At the r2SCAN meta-GGA level, an In atom (bonded to 5 O; to 4 O without the defect; 2.41 Å from the defect) at interstitial H (charge -1; as a hydroxyl; nearest metals In at 2.4 Å, In at 2.5 Å, Zn at 2.6 Å, Zn at 2.8 Å and Ga at 3.1 Å) in underdense amorphous InGaZnO4 of density 5.24 g/cm³ (remark: not checked against measurements; a learned potential made the glass; metals trap two of the electrons, and in HSE06 such forms are almost never as stable as charge +1; includes a lasting rearrangement of the glass; without the cell's charged background, about 0.2 eV higher per unit of positive charge; with the core hole its sign may differ) shows an initial-state In 1s core-level binding energy shift relative to the In average in the defect-free film of -0.29 eV and a defect-induced initial-state shift in the In 1s binding energy of the same atom of -0.47 eV.

At the r2SCAN meta-GGA level, an In atom (bonded to 6 O; to 5 O without the defect; 3.51 Å from the defect) at interstitial H (charge -1; as H on metal; nearest metals In at 1.9 Å, In at 2.0 Å, In at 2.2 Å, Zn at 2.9 Å and In at 3.5 Å) in amorphous 5:1:6 indium-gallium-zinc oxide (remark: not checked against measurements; a learned potential made the glass; usually not the lowest form at this charge; includes a lasting rearrangement of the glass; without the cell's charged background, about 0.2 eV higher per unit of positive charge; with the core hole its sign may differ) shows an initial-state In 1s core-level binding energy shift relative to the In average in the defect-free film of -0.26 eV and a defect-induced initial-state shift in the In 1s binding energy of the same atom of -0.45 eV.